Computed values

1. ZnY6Sb2 (space group #189): r²SCAN+rVV10 bulk modulus 63 GPa
2. BiInTe (space group Pnma): r²SCAN+rVV10 volume 34.5 Å³/atom
3. ScPtRa2O6 (space group #225): DFT (r2SCAN) site moments (Pt) 0.30 μB, site moments (O) 0.10 μB
4. YNbC2 (space group Pnma): DFT (r2SCAN) formation energy -0.53 eV/atom
5. Cr3Ta8O24 (space group Imm2): hybrid DFT (HSE06) sizes of the largest moments within atomic spheres (Cr) 2.63 μB, sizes of the largest moments within atomic spheres (Ta) 0.13 μB
6. Ga2Pt4Ca (space group #136): DFT (r2SCAN) colour CIELAB (L*) 79, colour CIELAB (a*) -3, colour CIELAB (b*) 1, colour CIELAB (C*) 3
7. BiInZr (space group #139): r²SCAN+rVV10 states at the Fermi level 0.25 per eV per atom
8. C18H18Cl2F4N2Pd (space group P-1): r²SCAN+rVV10 formation energy -0.30 eV/atom
9. BaGeAs2 (space group C2/c): hybrid DFT (HSE06) theoretical band gap 1.20 eV
10. AgGaCl5 (space group C2/c): r²SCAN+rVV10 energy above hull 13 meV/atom, cohesive energy 2.85 eV/atom, density 3.16 g/cm³
11. RbHoBr4 (space group C2/c): r²SCAN+rVV10 volume 43.7 Å³/atom
12. TaInO4 (space group #60): hybrid DFT (HSE06) theoretical band gap 4.77 eV
13. CdTl2CsF5 (space group #71): DFT (r2SCAN) volume 20.6 Å³/atom
14. MnCrB (space group #12): DFT (r2SCAN) mean Bader basin volume (Cr) 9.6 Å³, mean Bader basin volume (Mn) 10.1 Å³, mean Bader basin volume (B) 8.7 Å³
15. Cr2ZrTe4 (space group C2/m): r²SCAN+rVV10 states at Fermi level with spin-orbit coupling 0.35 per eV per atom
16. ZnSn3P4O14 (space group #14): r²SCAN shifted to the HSE06 gap refractive index at 589 nm (at 6° from c) 1.89, refractive index at 589 nm (nearly perpendicular to the bc plane) 2.10, refractive index at 589 nm (along b) 2.32
17. NaAgSnBr4 (space group Imma): r²SCAN+rVV10 formation energy -0.95 eV/atom
18. Pt4Pd3W (space group #139): DFT (r2SCAN) theoretical band gap 0.00 eV
19. Cu6RhNi (space group #123): DFT (r2SCAN) formation energy 0.04 eV/atom
20. Ca4YbO10B3 (space group #8): DFT (r2SCAN) sizes of spin moments (with spin-orbit coupling, Yb) 0.85 μB, net spin moment (with spin-orbit coupling) 0.91 μB per formula unit
21. CrMo6V2 (space group #164): DFT (r2SCAN) formation energy -0.02 eV/atom
22. Sc3Zn4Ge2 (space group P-62m): DFT (r2SCAN) bulk modulus 98 GPa
23. Ni14ZnAl (space group Amm2): DFT (r2SCAN) formation energy -0.08 eV/atom
24. SnGaPd (space group #216): DFT (r2SCAN) interband ε2 (0.5 eV) 23, interband ε2 (0.75 eV) 16, interband ε2 (1 eV) 15, interband ε2 (1.25 eV) 15, interband ε2 (1.5 eV) 15, interband ε2 (2 eV) 25
25. InCs4SbBr12 (space group #123): r²SCAN+rVV10 shifted to the HSE06 gap refractive index at 589 nm (across c) 1.68, refractive index at 589 nm (along c) 1.67
26. AlGa4Ag3La2 (space group #115): DFT (r2SCAN) reflectance (450 nm) 52 %, reflectance (550 nm) 52 %, reflectance (633 nm) 58 %, reflectance (650 nm) 59 %
27. AuCu3-type Tl3Y (space group #221): DFT (r2SCAN) (remark: metallic, and in good metals electrons carry most of the heat) bulk over shear modulus 3.18, longitudinal sound speed 2.65 km/s, transverse sound speed 1.25 km/s, mean sound speed 1.40 km/s, Debye temperature 140 K, minimum lattice thermal conductivity 0.32 W/(m K)
28. CuNi2Y5 (space group #140): DFT (r2SCAN) volume 23.2 Å³/atom
29. C40H28N2NiO6 (space group #2): r²SCAN+rVV10 net magnetic moment 0.03 μB/atom
30. AlBa3S4Br (space group #62): r²SCAN+rVV10 shifted to the HSE06 gap refractive index at long wavelengths 2.12, electronic permittivity 4.48, refractive index at 589 nm 2.19, birefringence at long wavelengths 0.037, birefringence at 589 nm 0.040, Abbe number 22
31. CrCaLiF6 (space group #163): r²SCAN+U electrons per atom (filled shells, Cr 3d) 3.9, band centre from the valence band top (filled shells, Cr 3d) -1.98 eV, electrons per atom (filled shells, F 2p) 5.7, band centre from the valence band top (filled shells, F 2p) -3.55 eV
32. La4GeSe3 (space group #139): hybrid DFT (HSE06) theoretical band gap 0.00 eV